Computed values

| Crystal | System | Method | Remark | Optimal packing density in terms of energy per molecule, comparing 1.84 and 3.69 [molecules/nm²] |
|---|---|---|---|---|
| bare monoclinic WO3(001) | ordered monolayer of the alcohol C10H5F17O (R-OH → RO* + H*, R = 1H,1H,2H,2H-perfluorodecyl, H* on a surface anion) | BEEF-vdW on rev-vdW-DF2 geometries | this kind of calculation missed its lab check; at one density or more, protons moved, so the layer isn't quite the equation's product | 3.69 |